When the atomic N adsorbate on the Ir(111) slab (least strongly bound atom of the N adlayer (10.3 nm⁻², 6 per cell), lowest-energy site, other adatoms remaining on the surface) is calculated with rev-vdW-DF2 (remark: metastable, as a structure with two adatoms bonded lies lower), the lowest of three vibrational eigenfrequencies with only the N atom free to move is 456 cm⁻¹, the middle of the three vibrational frequencies of N (host atoms fixed) is 504 cm⁻¹ and the wavenumber ν̃ of the highest of three localised nitrogen vibrations in a static lattice is 583 cm⁻¹.
When the saddle point for N migration into the Rh(111) surface (the most weakly bound atom of an adsorbed layer of 10.6 N atoms/nm² (6 per cell), with the others left on the surface, between its most stable site up to 2.15 Å deep and that 2.15 to 4.3 Å deep) is calculated with rev-vdW-DF2, the frequency ν of the softer of the two N vibrations perpendicular to the diffusion path, host held fixed is 620 cm⁻¹ and the N vib. freq. (fixed host, higher of 2 modes ⊥ to path) is 808 cm⁻¹.